Simulation summary

| Compound | Symmetry | System | Theory | Remark | Result |
|---|---|---|---|---|---|
| Pt₃CuAl₄ | R3 | substitutional Si impurity at the Al site (SiAl) (next to 1 Cu and 6 Pt), 1 in 16 | PBEsol | - | substitution energy E_sub 1.05 eV |
| Mo2TeS3 | Cm | sheet, 1 layer | PBE+D3(BJ) | doubtful | electron affinity (EA) 3.54 eV |
| TaNbSSe₃ | P3m1 | substitutional Cl impurity at the Se site (ClSe) (site 2 of 6), 1 in 18 | MACE-MPA-0 (machine-learned potential) | doubtful: it includes the strain energy of another functional's geometry | substitution energy E_sub -0.69 eV |
| GeSi₃ | R3m | - | PBE | doubtful: it includes the strain energy of another functional's geometry | formation energy per atom 0.03 eV per atom |
| Hf2GeSiO8 | I-4 | neutral Hf vacancy (site 1 of 2), 24-atom cell, from the pure elements | PBEsol | doubtful: it includes the strain energy of another functional's geometry | formation energy 16.77 eV |
| Ni₂GaSb | Pmn2₁ | - | PET-OMat-S (machine-learned potential) | without LO-TO splitting | highest optical phonon frequency at Γ 234 cm-1 |
| Sn₂Si₃Ge₅ | Cm | - | PBEsol | doubtful: the gap is so narrow that the bands may be crossed or inverted | theoretical band gap 0.02 eV |
| Ti2GaAl | Cmmm | neutral Ga vacancy, 32-atom cell, from the pure elements | r2SCAN | doubtful: it includes the strain energy of another functional's geometry | formation energy 2.94 eV |
| TiVSi4 | F222 | - | r2SCAN | - | average DOS within approximately ±0.2 eV of the Fermi level 0.320 states/eV per atom |
| MgSn2Br6 | P-31m | (10-10) surface, 12.2 Å film | vdW-DF-C09 | - | VBM depth below vacuum 5.78 eV |
| Ga₂Al₃PSb₄ | R3m | (112̄0) surface, 8.5 Å film | r2SCAN | - | average nearest-neighbor distance ⟨dNN⟩ 2.556 Å; separation of the film's two opposite outermost atomic planes 7.183 Å; smallest interatomic separation 2.312 Å |
| Li₂ZrTeO₆ | R3 | neutral Te vacancy defect (VTe), 40-atom cell, from the pure elements | PBEsol | doubtful: it includes the strain energy of another functional's geometry | formation energy 14.57 eV |